Calculated properties

When the point defect N_i in ZnGaInO4 (#10) (Ga and Zn ordered in rows, charge +3, atom: In with 6 O at 2.09 to 2.37 Å and 1 N at 2.33 Å, 2.3 Å from the defect) is calculated with r2SCAN, the ground-state Bader charge of In is 1.96 e and the change in In Bader charge relative to the perfect crystal is 0.02 e.